Formula; Functional; Remark; Enthalpy of reaction at 298 K [kJ/mol]
gas-phase oxidative addition NbCp(CO)3 + NH3 → NbH(NH2)Cp(CO)3; r2SCAN-D4//ωB97X-D3(BJ); the same calculation in ωB97M-V missed its lab check on transition metals' reaction enthalpies; -30.9